Calculated properties

crystal & space group & system & theory & remark & result \\
\hline
Si-terminated C49-TiSi₂(021) with Hf in place of one Si atom 5.1 Å below the surface & - & setting with a < c < b & r2SCAN+rVV10 on rescaled rev-vdW-DF2 geometries & the same calculation in rev-vdW-DF2 missed its lab check on pure metals; the real surface would probably be partly covered by its own adatoms & substitution energy (Hf taken from solid Hf, Si returned to solid Si) 1.98 eV \\
wurtzite beryllium oxide & P6₃mc & complex of Be-site B and Be-site B (B_Be–B_Be), charge 0, C1 symmetry, local vibrational mode: the highest of 2, mainly a stretch of O-B & r2SCAN & its lab check passed, but had no case like this & isotope shift of the harmonic wavenumber (¹⁰B in place of ¹¹B at both of the defect's B) 37.0 cm-1; isotope shift of the harmonic wavenumber (¹⁸O in place of ¹⁶O at an O 1.40 Å from the defect's B) -19.2 cm-1 \\
cubic BAs & F-43m & Cu on B's site, net spin 2 μB at charge 0 and 1 μB at charge -1 & HISS & the spin is unsure; this method missed its lab check & transition level above valence band (0/-1) 0.52 eV; transition level below conduction band (0/-1) 1.63 eV \\
amorphous In-Zn oxide (In:Zn = 1:1) & - & O atom (bonded to 4 In; 3.45 Å from the defect) at interstitial H (charge -1; as a hydroxyl; nearest metals Zn at 2.5 Å, Zn at 2.7 Å, In at 2.8 Å, In at 2.8 Å and In at 3.0 Å) & r2SCAN & such values missed their lab check; a learned potential made the glass; it may ionize in a larger cell; metals trap two of the electrons, and in HSE06 such forms are almost never as stable as charge +1 & quadrupole coupling C_Q of ¹⁷O -2.07 MHz; field-gradient asymmetry η 0.26 \\